{"compound": "the gas-phase reaction AlMe2(StBu) → AlMe2(SH) + Me2C=CH2", "method": "transition-state theory on PBE0-D3(BJ)", "remark": "not checked against measurements", "decadic logarithm of k∞ in s⁻¹ at a temperature of 400 °C": -2.4}